Calculations on tetragonal SnZn₃Pd₄Ba₂ (space group P4̄m2, No. 115) with r2SCAN meta-GGA yield an avg. Bader vol. (Ba) of 25.4 Å³, an avg. Bader vol. (Pd) of 23.6 Å³, an avg. Bader vol. (Zn) of 16.6 Å³ and an avg. Bader vol. (Sn) of 23.1 Å³.
Calculations on tetragonal ZnPd₉Nb₂ (space group P4/mmm, No. 123) with r2SCAN meta-GGA yield an avg. Bader vol. (Nb) of 12.7 Å³, an avg. Bader vol. (Pd) of 15.9 Å³ and an avg. Bader vol. (Zn) of 11.8 Å³.